Simulation summary

[ωB97M-V//r²SCAN+rVV10 with a CCSD(T) cluster correction] hydroxylated (101) surface of α-cristobalite SiO₂ with 4.9 single silanol groups nm⁻², etch step (*NH)(*O)2SiF + HF(g) + HF(g) → (*O)2SiF2···*NH2 + HF(g) (HF adding across the Si-N back bond, with a second HF as the proton's relay; NH in place of one of the site's O neighbours), surface area of 1.63 nm² per cell (remark: not checked against measurements): initial-state coadsorption energy E_coads for both molecules (negative values indicate binding) = -0.85 eV, ΔEr from isolated reactants to desorbed products = -0.21 eV, ΔE_rxn (separated reactants → adsorbed products, before desorption) = -0.65 eV
[RPBE//r²SCAN+rVV10] Si(100)-(2×1), with one H on each dimer atom, etch step (*Si)2SiF2 + HF(g) + HF(g) → (*Si)SiF3 + *SiH + HF(g) (HF breaking the Si-Si back bond, with a second HF as the proton's relay; once the site has reacted with 1 HF), 1.18 nm² cell (remark: not checked against measurements): initial-state coadsorption energy E_coads for both molecules (negative values indicate binding) = -0.17 eV